* chalcopyrite Ga2AsP (space group I-42d), interstitial H: hybrid DFT (HSE06) E(1+/1−) - E_VBM 1.14 eV, E_CBM - E(1+/1−) 0.91 eV
* Bi2GaLa7N2 (101) surface (space group #139), terminated by a half-occupied layer of Ga, with La beneath: r2SCAN+rVV10 direction-averaged surface stress (tensile positive) 0.9 N/m
* WY6O12 (space group #148), V_Y⁰, under yttrium-rich conditions: DFT (r2SCAN) E_form 13.3 eV
* ZnGaInO4 (space group #10), F_O–N_O center, ordered mixed crystal: PBE0 binding energy for F_O¹⁺ + N_O⁰ ⇌ (F_O-N_O)¹⁺ (> 0 is attractive) 0.04 eV, binding energy for F_O¹⁺ + N_O¹⁻ ⇌ (F_O-N_O)⁰ (> 0 is attractive) 0.62 eV
* La0.75Y1.25O3 (space group #206), chemically disordered alloy: DFT (r2SCAN) avg. NN spacing (Y–O) 2.30 Å, avg. NN spacing (La–O) 2.42 Å
* diamond-cubic Ge, diffusion of interstitial O, net charge 0: DFT (r2SCAN) (remark: At the highest saddle the closed shell isn't the lowest electronic state) migration barrier in all three dimensions 2.07 eV
* Ca2ZnSbN (space group P4/mmm), (001) surface, ending in half a plane of ZnSb over Ca2N: DFT (r2SCAN) surface formation energy 0.8 J m⁻²
* β-NaFeO2-type ZnGeN2, N_i: r2SCAN with HSE06 band edges zero-phonon line for hole capture in charge state 0 1.64 eV, reorganization energy for hole capture by the q = 0 defect 0.64 eV, average vibrational quantum for hole capture by a center of charge 0 101 meV, lower limit of the Huang-Rhys parameter for hole capture at q = 0 6.3, classical activation energy for non-radiative capture of a hole by the defect with charge 0 0.40 eV, emission maximum assuming radiative hole capture by a center of charge 0 1.00 eV